First-principles data

[GGA-PBEsol] WMoN4 (#187), biaxially strained by +1% in the (11-20) plane (remark: doubtful): mean electron mass = 0.87 electron masses
[AM05] C15 Fe2Zr (#227), ε_biax = -1.5% in the (001) plane, all other strains zero: density of states within about 0.2 eV of the Fermi level = 0.985 states/eV per atom, spin polarisation near the Fermi level = -14.29 %, largest spin moment on one atom = 1.608 μB [experiment: unstrained Fe2Zr (MgCu2 type, Fd-3m): ordered moment 1.56 μB (for Fe)]
[rev-vdW-DF2] GaSc3Sb4Se4Te8 (#6): mean distance from the Sc site to its 6 nearest neighbours = 2.876 Å
[r²SCAN] Zn2PbSrCl8 (#82): density = 3.863 g/cm³, mean distance to the nearest neighbour = 2.400 Å, lattice constant a = 6.499 Å, lattice constant c = 14.44 Å, mean distance from the Pb site to its 8 nearest neighbours = 3.024 Å
[MACE-MPA-0 (machine-learned potential)] TiZr2HfO8 (#21), biaxially strained by +3% in the (010) plane: volume = 14.4 Å³ per atom
[r²SCAN] CdSnMg2Se4 (#12), biaxially strained by -0.75% in the (010) plane: volume = 22.7 Å³ per atom
[HSE] Ni3Pt2Fe3Mn2 (#123) (remark: not the ground state): net moment = 2.07 μB per atom
[RPA@r²SCAN] SnZrPb2O6 (#123): energy of formation = -2.12 eV per atom
[HSE12s] MnCuRbTe2 (#119), uniaxial strain ε = +2.4% along [001]: net moment = 1.00 μB per atom
[r²SCAN+rVV10] C5H4N2Se2 (#11), biaxially strained by -1% in the (010) plane: volume = 11.5 Å³ per atom
[GGA-PBEsol] VMnFeAl (F-43m) (remark: without LO-TO splitting): top optical phonon = 386 cm⁻¹
[r²SCAN+rVV10] MgCr4Mo (#216): volume = 13.0 Å³ per atom
[EV93] Xe (#194), pressure: 3 GPa: mean electron mass = 0.35 electron masses
[PET-MAD-S 1.6 (machine-learned potential)] InScS2 (#166): elastic constant C44 = 22.27 GPa, Poisson's ratio (Hill average) = 0.265, longitudinal speed of sound in a polycrystal = 4.655 km/s, transverse speed of sound in a polycrystal = 2.633 km/s, elastic Debye temperature = 306.9 K
[r²SCAN] TaBaSbO6 (#149): volume = 15.8 Å³ per atom
[HSE] LaHg2NaP2 (#164) (remark: doubtful: it includes the strain energy of another functional's geometry): energy of formation = -0.42 eV per atom
[PET-OMat-S (machine-learned potential)] PdRu3Mn8 (#123): volume = 13.1 Å³ per atom
[RPA@r²SCAN] KBiCl6 (R-3m): energy of formation = -0.97 eV per atom
[rev-vdW-DF2] MgPb4S3Se2 (I4/mmm) (remark: doubtful: it includes the strain energy of another functional's geometry): energy of formation = -0.76 eV per atom
[GGA-PBEsol] Sn3CGe2 (#115): volume = 23.8 Å³ per atom
[M06-SX] C14H22CuN4 (#2), pressure: 0.5 GPa: theoretical band gap = 3.90 eV
[RPA@r²SCAN] SnCd3O (#221) (remark: doubtful: it includes the strain energy of another functional's geometry): energy of formation = -0.22 eV per atom
[PET-OMAD-S (machine-learned potential)] Sb2AlP2As (#139): lowest optical phonon at the zone centre (negative if imaginary) = -103.2 cm⁻¹
[HLE16] Na2CaMnP2O8 (P-3m1): mean electron mass = 2.33 electron masses
[DFT-LDA] ZnHgSSe (#160), biaxially strained by -1.5% in the (0001) plane: energy relative to the unstrained cell = 3.267 meV/atom, mean in-plane stress, positive in tension = -1.531 GPa
[N12] HgAg2GeSe4 (#31), biaxially strained by +2% in the (001) plane: theoretical band gap = 0.00 eV
[GGA-PBEsol] Cd4NiLa2Ge2 (#139): volume = 22.5 Å³ per atom
[PBE0] Cu3K2RbP2 (#166): volume = 24.4 Å³ per atom
[r²SCAN+D3(BJ)] NbAl8 (I4/mmm): density of states within about 0.2 eV of the Fermi level = 0.524 states/eV per atom
[PET-OMat-S (machine-learned potential)] CuIrMoW (#25), uniaxial strain ∥ [010]: +2%, transverse dimensions constant: energy relative to the unstrained cell = 8.029 meV/atom, uniaxial stress, positive in tension = 8.588 GPa
[PET-OMat-S (machine-learned potential)] Hf3B2N (#164), uniaxial strain ∥ [0001]: +2.4%, transverse dimensions constant: energy relative to the unstrained cell = 7.194 meV/atom, uniaxial stress, positive in tension = 7.123 GPa
[GGA-PBEsol] Pd9Fe2Hf (#123), biaxially strained by -1% in the (110) plane: lattice constant a = 3.879 Å, lattice constant c = 11.48 Å, density = 12.00 g/cm³, mean distance to the nearest neighbour = 2.695 Å, shortest distance from Fe to its first shell of neighbours = 2.680 Å, longest distance from Fe to its first shell of neighbours = 2.769 Å